Computed values

Calculations on Nd2Cr3O12 [#32] with r²SCAN+U yield a formation energy per atom of -2.39 eV atom⁻¹.
Calculations on Zr9S [Fddd] with r²SCAN yield a formation energy per atom of -0.28 eV atom⁻¹.
Calculations on Mg4P6ON12 [#217] with r²SCAN yield a formation energy per atom of -1.08 eV atom⁻¹.
With HSE06, we obtain for BeAlON [R3m] a formation energy per atom of -2.00 eV atom⁻¹.